DFT results

r2SCAN gives a neutral Ca vacancy in Ca2Cr3O8 (space group C2/m) (26-atom cell, from the pure elements) an energy of formation of 7.87 eV.

PBEsol gives V_{Ba}^0 in Ba2PdAg3Sb4 (space group P-4m2, #115) (vs. pure elements, 30 atoms/cell) an energy of formation of 3.88 eV.